Simulation summary

With r²SCAN+rVV10, we obtain for Y3SbSe (Pnma) an E_form of -1.4 eV/atom. With r²SCAN+U, we obtain for NaYCoWO6 (P2_1) an E_form of -2.5 eV/atom. With r2SCAN meta-GGA, we obtain for Pd3AgZn (C2/m) an E_form of -0.3 eV/atom. Calculations on Th4PSe2S (P2/m) with r²SCAN+rVV10 yield an E_form of -1.9 eV/atom.